Q: What does GGA-PBE give for SnPbSi2P2As2 in Cm?
A: The mean atomic volume is 20.5 Å^3/atom.

Q: What does GGA-PBE give for Pb4HgSnS6 in No. 164?
A: The mean atomic volume is 25.7 Å^3/atom.

Q: What does GGA-PBE give for KNbO3 in No. 221 (under biaxial strain of +2% in the (001) plane)?
A: The ΔE vs. the undeformed cell is 12.38 meV/atom and the average in-plane stress (tensile positive) is 7.571 GPa.

Task: estimate the LDA result for W2Sn2S5Te3 in No. 156 (under biaxial strain of +1% in the (0001) plane).
Answer: theoretical band gap 0.00 eV

Task: estimate the GGA-PBE result for PtNi3Si4 in No. 26.
Answer: unit-cell parameter a 3.390 Å, b lattice parameter 11.50 Å, cell parameter along the c axis 5.332 Å, D_calc 7.726 g/cm³, average nearest-neighbor distance 2.318 Å and shortest Ni–neighbor distance in the first coordination shell 2.288 Å

Task: estimate the MACE-MPA-0 (machine-learned potential) result for Pd3NiSi8 in Pmmm.
Answer: mean atomic volume 15.7 Å^3/atom

Q: What does HSE06@PBE give for a 2D sheet of W2MoS6 (in-plane uniaxial ε = +2.4%, ⊥ shortest lattice translation)?
A: The theoretical minimum direct energy gap is 2.318 eV.

Task: estimate the r²SCAN result for wurtzite CdSe in No. 186 (under biaxial strain of +1.6% in the (11-20) plane).
Answer: lowest zone-centre optic mode frequency (negative when imaginary) 35.06 1/cm

Q: What does HSE06@PBE give for ordered Si0.5Ge0.25Sn0.25 in No. 115 (-2% uniaxial strain parallel to [001])?
A: The theoretical band gap is 0.64 eV.

Task: estimate the GGA-PBE result for Cu3TeS3Cl in R3m (+1% biaxial strain in the (11-20) plane, other dimensions held).
Answer: electron effective mass m* 0.38 m_e

Task: estimate the GGA-PBEsol result for MgSnCSe in No. 160 (-0.8% uniaxial strain parallel to [11-20]).
Answer: mean atomic volume 21.5 Å^3/atom

Q: What does r²SCAN give for a sheet of VPt2Te6?
A: The average DOS within approximately ±0.2 eV of the Fermi level is 0.333 states/eV per atom, the spin polarization P close to the Fermi level is 47.52 % and the highest spin magnetic moment among all atomic sites is 1.873 μ_B.

Q: What does GGA-PBE give for ScLuAl2O6 in No. 164?
A: The elastic constant C13 is 143.3 GPa, the elastic constant C33 is 288.7 GPa, the elastic constant C44 is 132.2 GPa, the polycrystalline Poisson's ratio ν (Hill average) is 0.281, the longitudinal wave velocity of the polycrystalline aggregate is 7.556 km s⁻¹ and the transverse sound velocity vt of the polycrystalline aggregate is 4.167 km s⁻¹.

Task: estimate the r²SCAN result for a 2D sheet of AgBiPCl (biaxially strained in plane by +1%) (remark: doubtful).
Answer: ionisation energy 4.15 eV

Q: What does RPBE give for BaAl2ZrO6 in No. 155 (external pressure of 4 GPa)?
A: The theoretical minimum direct energy gap is 3.166 eV.

Task: estimate the GFN1-xTB (tight binding) result for InGaAl5As7 in No. 8.
Answer: mean atomic volume 22.5 Å^3/atom

Q: What does GGA-PBEsol give for Bi3SbSeTe5 in No. 8?
A: The unit-cell parameter a is 20.19 Å, the b lattice parameter is 4.306 Å, the cell parameter along the c axis is 7.470 Å, the D_calc is 7.548 g/cm³, the average nearest-neighbor distance is 3.008 Å and the β (conventional cell) is 96.80 °.

Measurements on Mg0.5Zn0.5O (alloy) find a band gap of 4.5 eV (film, metastable solid solution).
Q: What does GW (G₀W₀@PBE) give for ordered Mg0.5Zn0.5O in No. 123 (+1% uniaxial strain parallel to [100])?
A: The theoretical band gap is 3.56 eV.

Q: What does MACE-MPA-0 (machine-learned potential) give for HfWC in No. 62?
A: The enthalpy of formation is -0.40 eV per atom.

Task: estimate the GGA-PBEsol result for Zn3InGaO6 in R3m.
Answer: mean atomic volume 11.7 Å^3/atom

Task: estimate the LDA result for ordered ZnS0.8Te0.2 in No. 119.
Answer: enthalpy of formation -0.80 eV per atom

Task: estimate the RPBE result for Nb2TaCN2 in P3m1.
Answer: average DOS within approximately ±0.2 eV of the Fermi level 0.398 states/eV per atom

Q: What does GGA-PBE give for monoclinic CoSb2 in P21/c?
A: The average DOS within approximately ±0.4 eV of the Fermi level is 0.264 states/eV per atom.

Task: estimate the GLLB-SC result for BaCaOSe in No. 123.
Answer: electron effective mass m* 0.44 m_e

Q: What does PBE+D3(BJ) give for Hf2ZrS5Se in P3m1 (+0.75% biaxial strain in the (0001) plane)?
A: The theoretical minimum direct energy gap is 1.040 eV.

Q: What does SCAN give for InGaPAs in R3m (remark: doubtful: it includes the strain energy of another functional's geometry)?
A: The enthalpy of formation is -0.35 eV per atom.

Q: What does GGA-PBEsol give for GeSi2 in No. 74?
A: The maximum first-shell Si–neighbour separation r_max is 2.407 Å.

Experiment gives unstrained TiO2 (brookite, Pbca) a band gap of 3.0 eV.
Q: What does HSE give for brookite TiO2 in Pbca (+1.8% shear strain between [010] and [001])?
A: The theoretical minimum direct energy gap is 3.802 eV.

Task: estimate the Stillinger-Weber (force field) result for CdZn4S4Se in No. 160 (-1.2% uniaxial strain parallel to [11-20]).
Answer: mean atomic volume 21.3 Å^3/atom

Q: What does rSCAN give for GeGa2Te4 in No. 166?
A: The average DOS within approximately ±0.2 eV of the Fermi level is 0.424 states/eV per atom.

Task: estimate the GGA-PBE result for NiGaAl2 in No. 136.
Answer: highest spin magnetic moment among all atomic sites 0.000 μ_B

Q: What does WC give for ordered Hf0.2Zr0.8N in No. 87 (remark: doubtful: it includes the strain energy of another functional's geometry)?
A: The enthalpy of formation is -1.94 eV per atom.